formula, space group, theory, formation energy [eV per atom]
tetragonal GeSi5, I-4m2, PET-OMat-S (machine-learned potential), 0.01